DFT results

HgMgP4Sn2 (space group I-4) by r2SCAN -> electron band mass 0.09 mₑ
AlCuS4Sn (space group I-4) by HSE06 -> density ρ 3.603 g/cm3, average nearest-neighbor distance 2.294 Å, cell length a 5.476 Å, c-axis lattice parameter 10.37 Å, mean bond length between the Cu site and its 4 nearest neighbours 2.346 Å [experimental value: AlCuS4Sn (α, cubic): density = 4.171 g/cm³ (calculated from X-ray cell)]
AgCuAl2Se4 (space group I-4), at 4 GPa by PBE0-1/3 -> calculated band gap 3.82 eV
Ca2SbI (space group R-3m) by M11 -> calculated lowest direct bandgap 6.113 eV